Within DD-PBE0, V_O defect in amorphous InGaZnO₄ (168-atom supercell, sample 8) (remark: a learned potential made the glass; not checked against measurements; corrected for the glass's own relaxation) is found to have a thermodynamic (+2/0) level measured downwards from the conduction band minimum, with the site optimized separately for each charge state of 0.30 eV.